Calculated properties

N(CH3)2-precovered (3.9 nm⁻²), Si-terminated TaSi2(10-12) with adsorbed SiH3N(CH3)2 (periodic surface cell of 1.53 square nanometres) was studied in rev-vdW-DF2 (remark: an adsorbed state may be short-lived; it may split as it lands), where its total net Bader charge summed over the adsorbate atoms equals 0.00 e, its adsorbate-induced work function change equals 0.09 eV and its maximum harmonic vibrational wavenumber of the adsorbate equals 3009 cm-1.
polar orthorhombic (Pca21) ZrO2 with La on 6.25% of the cation sites and compensating vacancies on 1.56% of the O sites (clamped to the polar phase's (001) plane at +3% biaxial strain, in its own lowest orientation, one quasi-random Zr30La2O63 cell) was studied in LDA (remark: not checked against measurements), where its film energy relative to the polar orthorhombic phase (Pca2_1) film equals -22.8 meV per formula unit.
Within PBEsol, intermetallic AuSn [P63/mmc, No. 194] (NiAs-type, (10-10)[-12-10] shear, other stress components relaxed) is found to have a true shear stress τ at γ = 21% of 2.57 GPa, a true shear stress τ at γ = 24.5% of 2.63 GPa, a true shear stress τ at γ = 26.2% of 2.69 GPa and a true shear stress τ at γ = 28% of 2.84 GPa.
Within r2SCAN, Ga on Zr's site next to N on O's site in monoclinic ZrO2 [P21/c] (charge +2, on the O site with 3 Zr at 2.05 to 2.16 Å) (remark: such values missed their lab check) is found to have a defect-induced change in the 1s binding energy of one oxygen atom 1.9 Å from the center of the defect (initial-state model, relative to the perfect crystal) of 1.83 eV, a defect-induced change in the 1s binding energy of one oxygen atom 2.0 Å from the center of the defect (initial-state model, relative to the perfect crystal) of 2.18 eV, an initial-state contribution to the O 1s XPS binding-energy shift from the pristine crystal, averaged over 2 atoms 2.5 Å from the defect centre of 0.43 eV, an initial-state contribution to the O 1s XPS binding-energy shift from the pristine crystal, averaged over 2 atoms 2.9 Å from the defect centre of 0.47 eV, an initial-state contribution to the O 1s XPS binding-energy shift from the pristine crystal, averaged over 2 atoms 3.1 Å from the defect centre of 0.46 eV and an initial-state O 1s core-level shift (CLS, binding-energy scale) from the perfect lattice for one atom in the shell 3.4 Å from the defect center, ranked 3rd of the shell's 3 site classes by decreasing value of 0.32 eV.
aqueous In-As scission with HF as the etching species (In(OH)2(H2O)-AsH2 cluster for InAs) (with 4 extra explicit water molecules and 1 M etchant, route where the new group first attaches to the metal) was studied in ωB97M-V/SMD//B3LYP-D4 (remark: this method missed its lab check; no saddle was found, so a constrained structure stands in for it; includes the metal's uptake of water; the metal may hold too few waters), where its electronic energy ΔE of the first TS (formation of the indium-fluorine bond) with the isolated reactants as zero equals -53.3 kJ/mol.
Within HSE06 on r²SCAN geometries, an In atom (bonded to 5 O; to 6 O without the defect; 2.47 Å from the defect) at an O vacancy holding one H (charge +1; as H on metal; the missing O was bonded to 3 In and 1 Ga; nearest metals In at 2.1 Å, Ga at 2.2 Å, In at 2.2 Å, In at 2.5 Å and In at 3.4 Å) in In-Ga-O in the amorphous phase (In:Ga at. ratio 3:1) (remark: such values missed their lab check, which had only other elements; a learned potential made the glass) is found to have a ¹¹⁵In quadrupole coupling C_Q (eQV_zz/h) of -258 MHz.
Cd at an interstitial site (Cd_i) in titanium disilicide (TiSi2) [Cmcm, No. 63] was studied in RPBE on r²SCAN geometries (remark: not checked against measurements; it pushes an atom of Si off its site), where its Cd defect formation energy (reference: elemental bulk Cd) equals 5.47 eV.
gaseous SiH2(CO) (name: carbonyldihydridosilicon) was studied in G0W0@ωB97X-D3(BJ)//ωB97X-D3(BJ) (remark: not checked against measurements), where its IE of occupied level 6, numbered from the top with degenerate levels merged equals 20.5 eV and its IE of occupied level 7, numbered from the top with degenerate levels merged equals 36.1 eV.
Within PBE0-D3(BJ) on r²SCAN+rVV10 geometries, the reaction La-O + H2 → La-H + H-O of one molecule with one La-O bond in amorphous-phase LaAlO3 (single reaction site chosen for low E_product, 2.22 Å bond, first shell of attacked La: 6 O, of leaving O: 3 La, θ at O = 118° and 127° relative to the bond) (remark: a learned potential made the glass; the attacked bond doesn't fully break) is found to have a calculated E_g(Γ) at the transition state of 5.97 eV and a calculated Γ-point band gap of the product supercell of 5.40 eV.
O2(ads) → 2 O(ads) on the Rh(111) surface with a preadsorbed hfac coverage of 1.3 nm⁻² (1.57 nm² cell, hfac: hexafluoroacetylacetonate) was studied in harmonic transition-state theory on r²SCAN+rVV10//rev-vdW-DF2 (remark: the same calculation in rev-vdW-DF2 missed its lab check on clean surfaces' barriers; the slab's lower magnetic state isn't used), where its 200 °C forward rate constant, log10(k/s⁻¹) equals 10.9, its 300 °C forward rate constant, log10(k/s⁻¹) equals 11.2, its 400 °C forward rate constant, log10(k/s⁻¹) equals 11.5 and its common logarithm of the rate constant of the back reaction in s⁻¹ per site, at 300 °C and unit coverages equals -12.8.
Al(CH3CH(CH2)CH3)3 adsorbed on Al-terminated θ-CuAl2(001) precovered with 2.7 (Cp) per nm² (1.83 nm² cell) was studied in RPBE//rev-vdW-DF2 (remark: the same calculation in rev-vdW-DF2 missed its lab check on clean surfaces), where its E_ads (negative if bound) equals 0.55 eV.
An Al atom (in CH3AlCl; bonded to C and Cl, and to N and Ti of the surface) of the adsorbed product of the step AlMe2Cl → AlMeCl* + Me* on pristine TiN(100) (at a coverage of 0.86/nm²) was studied in r²SCAN+rVV10 (remark: the program warned about the relaxation's electronic state; the product may have lower forms), where its d(Al–C) equals 1.98 Å, its d(Al–Cl) equals 2.23 Å, its Al(adsorbate)-N(surface) bond distance equals 1.95 Å, its Al(adsorbate)-Ti(surface) bond distance equals 2.61 Å and its height h above the top non-H atom of the adsorbate-free slab equals 1.9 Å.
C on Al's site next to Ga on Al's site in alpha-Al2O3 [R-3c] (charge +2, spin 1/2, about C1 symmetry, nucleus: Ga with 5 O at 1.81 to 2.12 Å, part of the defect, 4.26 Å from the atom with the most spin) was studied in DD-PBE0 on HSE06 geometries, where its e²qQ/h for ⁶⁹Ga equals 32.1 MHz and its site spin magnetisation (Voronoi-cell integration) equals 0.000 electrons.
Within r2SCAN, a vacancy of O next to interstitial H in HfZrO4 [Pc] (on the O site with 1 Hf + 2 Zr neighbours at a mean 2.11 Å, net spin 0 μB at charge -1 and 1 μB at charge -2, in a metastable form at charge -1) (remark: the host also self-traps holes; such values missed their lab check) is found to have a free-to-bound emission linewidth at 0 K (hole capture in charge state -2) of 0.47 eV.
Within LAK on r²SCAN geometries, an In atom (bonded to 5 O; 2.69 Å from the defect) at interstitial H (charge -1; as a hydroxyl; nearest metals In at 2.3 Å, In at 2.7 Å, In at 2.7 Å, In at 2.8 Å and In at 3.1 Å) in In2O3 with an amorphous structure (remark: such values missed their lab check, which had only other elements; a learned potential made the glass; it may ionize in a larger cell; metals trap two of the electrons, and in HSE06 such forms are almost never as stable as charge +1; includes a lasting rearrangement of the glass) is found to have a ¹¹⁵In quadrupole coupling C_Q (eQV_zz/h) of 147 MHz.
Within DD-r²SCAN, Ag on Si's site in alpha-quartz SiO2 [P3221] (net spin 0 μB at charge -1 and 1 μB at charge -2) (remark: a lower electronic state was found; such values missed their lab check) is found to have a vertical emission energy for radiative electron capture at charge state -1 of 2.82 eV, a Franck-Condon photoionization energy for electron release from charge -2 of 6.09 eV, a vertical photoluminescence energy for hole capture at charge -2 of 4.49 eV and a vertical photoionization energy for hole emission from charge state -1 of 7.76 eV.